Simulation summary

the reactant complex of the gas-phase oxidative addition PtCl2(CO) + H2S → PtH(SH)Cl2(CO), singlet
functional: ωB97X-D3(BJ)
r_S–H (bond cleaved in the reaction): 1.35 Å
S-H MBO (bond broken on reaction): 0.95
platinum–sulfur distance for the bond that the reaction forms: 2.34 Å
Mayer bond order (MBO) of the Pt–S bond created during the reaction: 0.63
platinum–hydrogen distance for the bond that the reaction forms: 2.91 Å
Mayer bond order (MBO) of the Pt–H bond created during the reaction: 0.00